BLYP run on Ba2In7Sn (P-4m2) finished: density of states N(E) averaged over approximately E_F ± 0.2 eV = 0.296 states/eV per atom
DFT-PBEsol run on Ti2PtNiCu2Al2 (P-4m2) finished: frequency of the lowest Γ-point optical mode (negative values denote imaginary frequencies) = 67.08 cm⁻¹
DFT-r2SCAN run on ordered MgTe0.5S2.5 (C2/c) finished: density ρ = 3.187 g/cm^3, mean nearest-neighbour (NN) spacing = 2.397 Å, unit cell dimension a = 12.09 Å, lattice constant b = 6.686 Å, unit-cell parameter c = 8.871 Å, conventional-cell β = 102.1 deg
r²SCAN+SOC run on TaNb2MoC4 (P1), P1 order (remark: doubtful: it includes the strain energy of another functional's geometry) finished: relative energy E_rel (reference: C2/m ordering) = -7.971 meV/atom
r²SCAN+rVV10 run on Ni12AlP3 (P4/mmm) finished: density of states N(E) averaged over approximately E_F ± 0.4 eV = 0.727 states/eV per atom
MACE-MPA-0 (machine-learned potential) run on ZrW2TaC4 (C2/m) finished: volume per atom = 11 Å³/atom
vdW-DF-C09 run on PtAgF4 (C2/m) finished: formation energy = -1.2 eV per atom
r²SCAN+D3(BJ) run on AgTe2O5 (C2/c), (001) biaxial strain, ε = +0.8% finished: volume per atom = 15 Å³/atom